{"formula": "ZrCrB(001) surface", "sg": "P4/nmm, No. 129", "case": "6.7 Å slab", "xc": "PBEsol", "electronic DOS in a window of about ±0.2 eV centered on the Fermi energy [states/eV per atom]": 0.888}
{"formula": "14H polytype of PbI2", "case": "two-dimensional crystal, 4L", "xc": "LDA", "CBM depth below vacuum [eV]": 4.25}
{"formula": "BaCaSb(100) surface", "sg": "P4/nmm, No. 129", "case": "12.3 Å slab", "xc": "PET-OMat-S (machine-learned potential)", "surface energy γ [J/m2]": 0.38}
{"formula": "CaLa2Pd", "case": "(100)-cut slab, thickness t ≈ 11 Å (ordered-cell indices)", "xc": "HSE06", "remark": "doubtful: this k-mesh is coarse for a metal", "WF [eV]": 2.72}